When Cd2 Sc1 (No. 191) (on the lattice of YCd2) is calculated with BEEF-vdW, the DOS near E_F (about ±0.2 eV) is 0.978 states/eV per atom and the mean Fermi speed is 4.096 10⁵ m/s. When B-vanadium pentoxide (No. 15) (+4.5% biaxial strain in the (010) plane, other dimensions held) is calculated with DFT-PBEsol, the lowest q = 0 optical phonon frequency ν_opt (minus sign if imaginary) is -41.91 1/cm, the one-third of the trace of the high-frequency dielectric tensor is 8.353 and the static refractive index n(0) averaged over directions is 2.890. Experimentally, unstrained V2O5 (Pmmn) has an electronic permittivity of 4 and a refractive index of 2.42.